Calculated properties

When monoclinic AgO3Te (P2_1/m) is calculated with r²SCAN+rVV10, the elastic shear modulus is 40 GPa and the E-modulus is 105 GPa.

We ran r²SCAN on Ni2CoSe4 (C2/m) and found that its elastic shear modulus is 41 GPa and its E-modulus is 106 GPa.